Computed values

- face-centered cubic nickel, spins alternating (111) planes: DFT-PBE (remark: doubtful) density of states within about 0.4 eV of the Fermi level 2.103 states/eV per atom
- TiVO₄ in P4̄2₁m, no. 113, +3% uniaxial strain along [110]: DFT-PBEsol density of states within about 0.4 eV of the Fermi level 0.384 states/eV per atom, spin polarisation near the Fermi level 80.79 %, largest spin moment on one atom 0.829 μB, energy relative to the unstrained cell 9.833 meV/atom, uniaxial stress, positive in tension 10.16 GPa
- In₃O₄ in Fd3̄m, no. 227: r2SCAN+rVV10 density of states within about 0.4 eV of the Fermi level 0.172 states/eV per atom
- MnFe₂PdB₂ in Cmm2, no. 35, +3% biaxial strain in the (100) plane: DFT-PBEsol density of states within about 0.4 eV of the Fermi level 0.792 states/eV per atom, spin polarisation near the Fermi level -2.96 %, largest spin moment on one atom 2.134 μB, mean in-plane stress, positive in tension 11.72 GPa
- CoIr in P4mm: DFT-r2SCAN density of states within about 0.4 eV of the Fermi level 1.051 states/eV per atom, spin polarisation near the Fermi level -36.63 %, largest spin moment on one atom 2.039 μB
- Zr2Ag in Cmcm: DFT-PBE density of states within about 0.4 eV of the Fermi level 1.128 states/eV per atom, energy relative to the I4/mmm order 127.3 meV/atom
- NbTi₃O₈ in C2/m, no. 12, -2% biaxial strain in the (001) plane: DFT-PBEsol (remark: doubtful) density of states within about 0.4 eV of the Fermi level 0.336 states/eV per atom
- K3Re2OBr10 in I4/mmm, -3% uniaxial strain along [001], other dimensions held: DFT-PBE (remark: doubtful: the average over energy may be far from the value at the Fermi level itself, and can even change the other way) density of states within about 0.4 eV of the Fermi level 0.337 states/eV per atom, spin polarisation near the Fermi level -37.70 %
- vanadium dioxide (VO₂) in Pmc2₁, no. 26: DFT-PBE (remark: not the ground state; doubtful: the cell's symmetry or starting geometry may have kept it from a lower structure) density of states within about 0.4 eV of the Fermi level 0.633 states/eV per atom, largest spin moment on one atom 0.883 μB
- Zr2CN in P3m1: DFT (LDA) density of states within about 0.4 eV of the Fermi level 0.251 states/eV per atom
- HfTiVN3 in P-3m1, P-3m1 order with 0% unlike pairs: DFT-PBEsol density of states within about 0.4 eV of the Fermi level 0.503 states/eV per atom, energy relative to the P3m1 order 4.330 meV/atom
- Ge₂C in P3m1, no. 156: DFT (LDA) density of states within about 0.4 eV of the Fermi level 0.150 states/eV per atom
- In₃B₅N₈ in P3m1, no. 156: PBE+D3(BJ) density of states within about 0.4 eV of the Fermi level 0.253 states/eV per atom
- WMoSeTe₃ in Pm, no. 6: DFT (LDA) density of states within about 0.4 eV of the Fermi level 0.339 states/eV per atom
- gallium (Ga) in R3̄m, no. 166: SCAN density of states within about 0.4 eV of the Fermi level 0.248 states/eV per atom
- MoTa₂VO₈ in Cm, no. 8: rev-vdW-DF2 density of states within about 0.4 eV of the Fermi level 0.330 states/eV per atom, spin polarisation near the Fermi level -0.56 %, largest spin moment on one atom 1.955 μB